Simulation summary

SbGa3Al2N6 (Cm)
functional: DFT-PBE
crystal density: 5.263 g cm⁻³
⟨d_NN⟩: 1.951 Å
a-axis length: 11.96 Å
length of lattice vector b: 3.208 Å
c-axis lattice parameter: 8.044 Å
β (conventional cell): 106.5 deg

layered LiCoO2 (R-3m), ε_[0001] = +1.5%, uniaxial
functional: DFT-PBE
lowest zone-centre optic mode frequency (negative when imaginary): 209.4 cm-1

RuAl (P-6m2)
functional: DFT-PBEsol
ΔH_f: -0.45 eV per atom
measured: RuAl (Pm-3m): formation enthalpy -120 kJ/mol, or -0.64 eV/atom

RbNaCuBr4 (I-4m2)
functional: revPBE
remark: doubtful: it includes the strain energy of another functional's geometry
ΔH_f: -0.96 eV per atom

ReWS2Se2 (P3m1)
functional: DFT (LDA)
remark: doubtful: it includes the strain energy of another functional's geometry
ΔH_f: -0.56 eV per atom

HfS2 (P-3m1), keeping the HfSe2 lattice
functional: optB88-vdW
calculated smallest direct gap: 2.003 eV

TaTe4 (P4/mcc)
functional: DFT-r2SCAN
remark: doubtful: differences from other cells or methods may come from unequal k-meshes, smearings or other settings
bulk elastic modulus: 38 GPa

Fe4PtNi3 (C2/m)
functional: EAM (force field)
G_VRH: 45.50 GPa
modulus of elasticity (Hill average): 124.3 GPa